Co_Ru substitutional defect at the coincidence-site interface of RuAl(110) and Ta-terminated WC-structured TaN(0001), most open Ru site, solute density 1/1.51 nm⁻², coincidence cell 6:10, twist 24.7°, ε(TaN) = 1.6%, -0.5%; DFT-r2SCAN (remark: not checked against measurements; an idealized interface, with no sites tried inside the TaN); segregation energy relative to a substitutional site in bulk RuAl (negative = favorable segregation): 0.38 eV
Co on a Ru site at the Σ7 (321)[-111] symmetric tilt grain boundary of CsCl-structured RuAl, Ru substitutional site, 2.2 Å off the boundary plane, 1 solute/1.00 nm²; DFT-r2SCAN (remark: not checked against measurements); segregation energy relative to a substitutional site in bulk RuAl (negative = favorable segregation): -0.10 eV